{"compound": "a-As₂₈Te₆₅Se₇", "method": "r²SCAN+rVV10", "remark": "a learned potential made the glass", "density [g/cm³]": 5.37}
{"compound": "amorphous 46.3In₂O₃·19Al₂O₃·23.1SnO₂·11.6ZnO", "method": "r²SCAN+rVV10", "remark": "a learned potential made the glass", "density [g/cm³]": 6.115, "Young's modulus [GPa]": 116.563, "mean coordination of the cations": 5.375, "mean bond length [Å]": 2.069, "formation energy [eV/atom]": -2.085}
{"compound": "amorphous 85Al₂O₃·15Nb₂O₅", "method": "r²SCAN+rVV10", "remark": "a learned potential made the glass", "density [g/cm³]": 3.622, "Young's modulus [GPa]": 159.435, "mean coordination of the cations": 4.886, "mean bond length [Å]": 1.852, "formation energy [eV/atom]": -3.151}
{"compound": "amorphous Ge36S50Se14", "method": "r²SCAN+rVV10", "remark": "a learned potential made the glass", "density [g/cm³]": 3.24}
{"compound": "amorphous 62.8HfO₂·30.9SiO₂·6.4Y₂O₃", "method": "r²SCAN+rVV10", "remark": "a learned potential made the glass", "density [g/cm³]": 6.88}
{"compound": "a-Ge₁₃Sb₇Se₈₀", "method": "r²SCAN+rVV10", "remark": "a learned potential made the glass", "density [g/cm³]": 4.40}
{"compound": "amorphous 65.4SnO₂·23.5Ga₂O₃·11.1ZnO", "method": "r²SCAN+rVV10", "remark": "a learned potential made the glass", "density [g/cm³]": 6.169, "Young's modulus [GPa]": 128.291, "mean coordination of the cations": 5.330, "mean bond length [Å]": 2.009, "formation energy [eV/atom]": -1.822}
{"compound": "amorphous Hf59Ge22Ta19 oxide", "method": "r²SCAN+rVV10", "remark": "a learned potential made the glass", "density [g/cm³]": 7.953, "Young's modulus [GPa]": 113.895, "mean coordination of the cations": 5.745, "mean bond length [Å]": 2.025, "formation energy [eV/atom]": -3.147}
{"compound": "amorphous 37In₂O₃·46.6ZnO·8.2SiO₂·8.2SnO₂", "method": "r²SCAN+rVV10", "remark": "a learned potential made the glass", "density [g/cm³]": 6.21}
{"compound": "amorphous 67.1SiO₂·15.5Al₂O₃·8.7B₂O₃·8.7TiO₂", "method": "r²SCAN+rVV10", "remark": "a learned potential made the glass", "density [g/cm³]": 2.36}
{"compound": "amorphous La63Ti37 oxide", "method": "r²SCAN+rVV10", "remark": "a learned potential made the glass", "density [g/cm³]": 5.53}
{"compound": "amorphous Al78Ti22 oxide", "method": "r²SCAN+rVV10", "remark": "a learned potential made the glass", "density [g/cm³]": 3.35}
{"compound": "a-Si₀.₅₇Ca₀.₄₃O₀.₉₉₂N₀.₃₈₆", "method": "r²SCAN+rVV10", "remark": "a learned potential made the glass", "density [g/cm³]": 2.866, "Young's modulus [GPa]": 92.698, "mean coordination of the cations": 4.876, "mean bond length [Å]": 2.071, "formation energy [eV/atom]": -2.631}
{"compound": "amorphous Mg₇₀Zn₂₇Ag₃ alloy", "method": "r2SCAN meta-GGA", "remark": "a learned potential made the glass", "density [g/cm³]": 3.16}
{"compound": "amorphous 46.2SnO₂·32.4ZnO·15.6In₂O₃·5.8GeO₂", "method": "r²SCAN+rVV10", "remark": "a learned potential made the glass", "density [g/cm³]": 6.439, "Young's modulus [GPa]": 119.874, "mean coordination of the cations": 5.465, "mean bond length [Å]": 2.072, "formation energy [eV/atom]": -1.731}
{"compound": "amorphous Ga40Sn36Zn24 oxide", "method": "r²SCAN+rVV10", "remark": "a learned potential made the glass", "density [g/cm³]": 5.922, "Young's modulus [GPa]": 116.098, "mean coordination of the cations": 4.979, "mean bond length [Å]": 1.987, "formation energy [eV/atom]": -1.819}
{"compound": "amorphous 51.5Al₂O₃·48.5BaO", "method": "r²SCAN+rVV10", "remark": "a learned potential made the glass", "density [g/cm³]": 3.95}
{"compound": "amorphous Hf52Zr39La9 oxide", "method": "r²SCAN+rVV10", "remark": "a learned potential made the glass", "density [g/cm³]": 7.60}
{"compound": "amorphous 41.8In₂O₃·42.6HfO₂·15.6SnO₂", "method": "r²SCAN+rVV10", "remark": "a learned potential made the glass", "density [g/cm³]": 7.62}
{"compound": "amorphous Sb24As5Te45.4S25.6", "method": "a learned potential", "density [g/cm³]": 5.182, "number density [atoms/nm³]": 31.476, "mean coordination": 2.647}
{"compound": "amorphous As50Te40Se10", "method": "r²SCAN+rVV10", "remark": "a learned potential made the glass", "density [g/cm³]": 5.240, "Young's modulus [GPa]": 20.952, "mean coordination": 2.543, "mean bond length [Å]": 2.593, "formation energy [eV/atom]": 0.093}
{"compound": "a-Ge₃₃Te₆₇", "method": "a learned potential", "density [g/cm³]": 5.317, "number density [atoms/nm³]": 29.253, "mean coordination": 2.789}
{"compound": "a-Sb₅₃Te₄₇", "method": "r²SCAN+rVV10", "remark": "a learned potential made the glass", "density [g/cm³]": 5.94}
{"compound": "amorphous Al82Si18 oxide", "method": "r²SCAN+rVV10", "remark": "a learned potential made the glass", "density [g/cm³]": 3.046, "Young's modulus [GPa]": 135.633, "mean coordination of the cations": 4.509, "mean bond length [Å]": 1.784, "formation energy [eV/atom]": -3.151}
{"compound": "a-Ag₁₄Te₈₆", "method": "r²SCAN+rVV10", "remark": "a learned potential made the glass", "density [g/cm³]": 6.333, "Young's modulus [GPa]": 25.252, "mean coordination": 3.153, "mean bond length [Å]": 2.884, "formation energy [eV/atom]": 0.088}
{"compound": "a-(Ga₂O₃)₀.₂₈₅(In₂O₃)₀.₂₅₄(SnO₂)₀.₄₆₂", "method": "r²SCAN+rVV10", "remark": "a learned potential made the glass", "density [g/cm³]": 6.207, "Young's modulus [GPa]": 115.843, "mean coordination of the cations": 5.318, "mean bond length [Å]": 2.043, "formation energy [eV/atom]": -1.847}
{"compound": "amorphous 78.1HfO₂·17.7SiO₂·4.2La₂O₃", "method": "r²SCAN+rVV10", "remark": "a learned potential made the glass", "density [g/cm³]": 8.082, "Young's modulus [GPa]": 132.211, "mean coordination of the cations": 6.165, "mean bond length [Å]": 2.095, "formation energy [eV/atom]": -3.605}
{"compound": "amorphous Zr₆₂Nb₃₈ alloy", "method": "r2SCAN meta-GGA", "remark": "a learned potential made the glass", "density [g/cm³]": 7.135, "mean coordination": 12.524, "mean bond length [Å]": 3.134, "formation energy [eV/atom]": 0.157}
{"compound": "amorphous 58SiO₂·33ZnO·9SrO", "method": "r²SCAN+rVV10", "remark": "a learned potential made the glass", "density [g/cm³]": 3.32}
{"compound": "amorphous 69.5ZrO₂·23.5HfO₂·7Al₂O₃", "method": "r²SCAN+rVV10", "remark": "a learned potential made the glass", "density [g/cm³]": 6.270, "Young's modulus [GPa]": 155.242, "mean coordination of the cations": 6.360, "mean bond length [Å]": 2.101, "formation energy [eV/atom]": -3.630}
{"compound": "amorphous 41.8Al₂O₃·58.2HfO₂", "method": "r²SCAN+rVV10", "remark": "a learned potential made the glass", "density [g/cm³]": 6.307, "Young's modulus [GPa]": 166.206, "mean coordination of the cations": 5.422, "mean bond length [Å]": 1.959, "formation energy [eV/atom]": -3.444}
{"compound": "amorphous Si39Te61", "method": "r²SCAN+rVV10", "remark": "a learned potential made the glass", "density [g/cm³]": 4.296, "Young's modulus [GPa]": 21.602, "mean coordination": 2.790, "mean bond length [Å]": 2.519, "formation energy [eV/atom]": 0.027}